Simulation summary

[DD-PBE0 on HSE06 geometries] diamond (C), cadmium at a substitutional site (Cd_C), charge +1, spin 3/2, about Td symmetry, nucleus: Cd with 12 C at 1.92 to 2.58 Å, part of the defect, 1.92 Å from the atom with the most spin (remark: the isotropic part lacks core polarization): A_iso(¹¹¹Cd) = 395 MHz, anisotropic ¹¹¹Cd hyperfine coupling constant b (A∥ = a + 2b) = 0.00 MHz